O4 Sb1 Ta1 in Pna2$_1$, No. 33 | r²SCAN+rVV10 | density 7.63 g cm⁻³ | energy relative to competing phases -40 meV/atom | cohesive energy (E$_{coh}$) 6.23 eV atom⁻¹ [observed: density 7.53 g/cm³ (stibiotantalite)]
S2 Sc3 Se1 in P$\bar{3}$m1, No. 164 | r²SCAN | shear modulus 55 GPa | Young's modulus E 139 GPa
Zr3TaO3NS4 in P21 | r²SCAN | shear modulus 61 GPa | Young's modulus E 162 GPa
NaTlMg6S8 in Fm-3m | r²SCAN | density 3.52 g cm⁻³ | energy relative to competing phases 47 meV/atom | cohesive energy (E$_{coh}$) 3.69 eV atom⁻¹
H2 Na2 Pd1 in I4/mmm, No. 139, (001)-oriented surface | r²SCAN+rVV10 | E$_{surf}$ 0.29 J/m2
K2 Mo3 O12 Re1 in R$\bar{3}$m, No. 166 | r²SCAN | formation energy from the elements -2.10 eV atom⁻¹
Al1 Si1 Ta1 in Fdd2, No. 43 | r²SCAN | formation energy from the elements -0.38 eV atom⁻¹
As1 Cu1 Lu1 P1 Zn1 in P3m1, No. 156 | HSE | computed direct band gap 1.43 eV